Calculated properties

ordered K0.4Li0.6Br in C2/m, #12, neutral missing bromine atom (site 3 of 3), periodic cell with 30 atoms | PBEsol (remark: doubtful: the moment doesn't fit the electron count, so bands are partly filled on this k-mesh) | total spin moment per cell 0.750 μB | maximum local spin moment 0.024 μB
Mg2InPN4 in Pmn21, Ge substituting for In, 1 in 8 | r2SCAN | total spin moment per cell 1 μB | maximum local spin moment 0.117 μB
SrFeO6I in P312, #149, neutral iodine self-interstitial, periodic cell with 27 atoms | mTASK (remark: not the ground state) | total spin moment per cell 14 μB | maximum local spin moment 4.252 μB
Ga2Al2B3P7 in Cm, neutral P-on-B antisite (site 3 of 3), 42-atom cell | PBE0 | total spin moment per cell 0.000 μB | maximum local spin moment 0.000 μB
Mg2Co3CuO8 in R3m, #160, rhodium dopant on a cobalt site, on 1 of 6 sublattice sites | vdW-DF-C09 | total spin moment per cell 3.997 μB | maximum local spin moment 0.407 μB
Heusler MnCo2Si, antimony dopant on a silicon site, on 1 of 8 sublattice sites | LDA (remark: doubtful: the smearing may have much effect on the result) | total spin moment per cell 40.1 μB
Cs3SbTe3 in R3m, #160, lead dopant on an antimony site, on 1 of 4 sublattice sites | PBEsol | total spin moment per cell 0.990 μB | maximum local spin moment 0.128 μB
AgNCO in P21/m, #11, rhenium dopant on a silver site, on 1 of 8 sublattice sites | r2SCAN | total spin moment per cell 4 μB
rock-salt tin selenide, manganese dopant on a tin site, on 1 of 16 sublattice sites | r2SCAN | total spin moment per cell 5.002 μB | maximum local spin moment 4.447 μB
Rb2CdSe2O6 in R-3m, #166, antimony dopant on a selenium site, on 1 of 6 sublattice sites | N12 | total spin moment per cell 1.002 μB | maximum local spin moment 0.186 μB
palladium pyrophosphate in C2/c, #15, copper dopant on a palladium site (site 2 of 2), on 1 of 8 sublattice sites | PBEsol | total spin moment per cell 1 μB | maximum local spin moment 0.603 μB
Ba3ZrTi2O9 in P-3m1, #164, neutral antisite zirconium on the barium sublattice (site 2 of 2), periodic cell with 30 atoms | PBEsol+SOC (remark: doubtful: the moment doesn't fit the electron count, so bands are partly filled on this k-mesh) | total spin moment per cell 0.703 μB | maximum local spin moment 0.263 μB | largest orbital moment magnitude on any atom 0.033 μB
ZrVSi2O7 in C2, neutral O vacancy (site 2 of 4), 33-atom cell | EV93 | total spin moment per cell 8.999 μB | maximum local spin moment 2.582 μB
scheelite lanthanum niobate, cerium dopant on a lanthanum site, 25% Ce-doped | PBEsol | total spin moment per cell 1 μB | maximum local spin moment 0.893 μB
orthorhombic magnesium germanium nitride in Pna21, #33, cadmium dopant on a germanium site, on 1 of 8 sublattice sites | TM | total spin moment per cell 2 μB | maximum local spin moment 0.360 μB
rhombohedral LaAlO3 in R-3c, Pb substituting for Al, 25% Pb | AM05 (remark: doubtful) | total spin moment per cell 0.448 μB | maximum local spin moment 0.078 μB
Li2CdSiO4 in Pmn21, In substituting for Si, 1 in 4 | PBEsol | total spin moment per cell 1 μB | maximum local spin moment 0.160 μB
In5Al2PAs6 in Imm2, #44, hafnium dopant on an indium site (site 2 of 5), on 1 of 10 sublattice sites | LDA (remark: doubtful) | total spin moment per cell 0.000 μB | maximum local spin moment 0.000 μB
Na3Ca3AlSb4 in P63mc, #186, neutral hydrogen in an interstitial position, periodic cell with 44 atoms | MS2 (remark: doubtful) | total spin moment per cell 0.500 μB | maximum local spin moment 0.017 μB
CaB2GeO6 in R-3, Bi substituting for Ge, 1 in 4 | optB86b-vdW | total spin moment per cell 0.999 μB | maximum local spin moment 0.181 μB
Ca2AgZn2P3 in P63/mmc, #194, neutral missing silver atom, periodic cell with 48 atoms | SOGGA11-X (remark: doubtful) | total spin moment per cell 0.000 μB | maximum local spin moment 0.000 μB
K2CdN12 in C2/m, #12, neutral missing potassium atom, periodic cell with 45 atoms | PBEsol (remark: doubtful) | total spin moment per cell 1 μB
Mg2CuAs2O8 in P-1, #2, neutral antisite copper on the arsenic sublattice, periodic cell with 26 atoms | PBEsol | total spin moment per cell 2 μB | maximum local spin moment 0.885 μB
ordered Sn0.5Ge0.5O2 in Cmmm, #65, arsenic dopant on an oxygen site (next to 2 Ge and 1 Sn), on 1 of 16 sublattice sites | LDA (remark: doubtful: the moment doesn't fit the electron count, so bands are partly filled on this k-mesh) | total spin moment per cell 0.855 μB | maximum local spin moment 0.348 μB
NiTa2O6 in P42/mnm, Ga substituting for Ni, 1 in 4 | r2SCAN | total spin moment per cell 5.002 μB | maximum local spin moment 1.533 μB
Bi3Te2S in P-3m1, #164, titanium dopant on a bismuth site (next to 3 Bi), on 1 of 18 sublattice sites | rVV10 (remark: doubtful: the moment doesn't fit the electron count, so bands are partly filled on this k-mesh) | total spin moment per cell 0.512 μB | maximum local spin moment 0.064 μB
InAl5P2As4 in P3m1, #156, neutral missing indium atom, periodic cell with 48 atoms | PBEsol | total spin moment per cell 0.993 μB | maximum local spin moment 0.171 μB
RbMnO2 in P-1, #2, nitrogen dopant on an oxygen site (site 4 of 6), on 1 of 12 sublattice sites | r2SCAN (remark: not the ground state) | total spin moment per cell 23 μB | maximum local spin moment 3.352 μB
lead zirconate in Imma, #74, gallium dopant on a lead site, on 1 of 8 sublattice sites | r2SCAN | total spin moment per cell 1 μB
Ca7Mg2N6 in C2/m, #12, oxygen dopant on a nitrogen site (5-fold site), on 1 of 12 sublattice sites | r²SCAN+D4 | total spin moment per cell 1 μB | maximum local spin moment 0.043 μB
Sc3CrS6 in R-3, Br substituting for S, 16.7% Br | PBEsol+SOC | total spin moment per cell 3.999 μB | maximum local spin moment 3.442 μB | largest orbital moment magnitude on any atom 0.021 μB
MgCdSe2 in Cm, Ag substituting for Cd (site 2 of 2), 1 in 8 | MS0 | total spin moment per cell 0.999 μB | maximum local spin moment 0.186 μB